1. Y2SiGeO7 (No. 11): DFT-LDA (remark: doubtful: it includes the strain energy of another functional's geometry) ΔEf -3.21 eV atom⁻¹
2. chalcopyrite ZnSnAs2: rev-vdW-DF2 ΔEf -0.16 eV atom⁻¹; vs observed: formation enthalpy -58.6 kJ/mol
3. W2MoS5Se (No. 8): HSE06+D3(BJ) ΔEf -0.98 eV atom⁻¹
4. CaCdZn2Te4 (calcium cadmium zinc telluride) (No. 160): r²SCAN-L ΔEf -0.74 eV atom⁻¹